amorphous gallium-zinc oxide (1:2 Ga:Zn), Zn atom (bonded to 4 O at 1.94 to 2.03 Å) (the lower in coupling of 2 such), melt-quench model no. 5, without defects by DFT (r2SCAN) (remark: such values missed their lab check; a learned potential made the glass) => quadrupole coupling C_Q of ⁶⁷Zn 18.0 MHz, field-gradient asymmetry η 0.51
wurtzite gallium mononitride, W-on-Ga substitution, charge +1, spin 1, about C3v symmetry, nucleus: Ga with 4 N at 1.93 to 1.98 Å, 3.24 Å from the atom with the most spin, mean of 6 alike by hybrid DFT (HSE06) (remark: the isotropic part lacks core polarization) => isotropic ⁶⁹Ga hyperfine coupling a 54.3 MHz, axial ⁶⁹Ga hyperfine coupling b (A∥ = a + 2b) 2.65 MHz